Calculated properties

Formula; Symmetry; System; Functional; Electron effective mass m* [mₑ]; observed
CdCSe3; R-3c, no. 167; -; mBJ; 0.45; -
MgHgS2; P-4m2, no. 115; -; LDA; 0.14; -
ZnS; F-43m; on the lattice of ZnSe; GLLB-SC; 0.18; unstrained ZnS (cubic, F-43m): electron mass 0.34 m_e
antifluorite sodium telluride; -; -2.4% biaxial strain in the (001) plane, other dimensions held; GLLB-SC; 0.27; -